| Crystal | Symmetry | System | Theory | Remark | Result |
|---|---|---|---|---|---|
| Rb2NaNF6 | Fm-3m | - | CAM-B3LYP | - | calculated E_g 7.20 eV |
| WCu₃ | Fm-3m, #225 | -2.4% biaxial strain in the (001) plane | GGA-PBEsol | doubtful: the average over energy may be far from the value at the Fermi level itself, and can even change the other way | density of states within about 0.2 eV of the Fermi energy 0.573 states/eV per atom |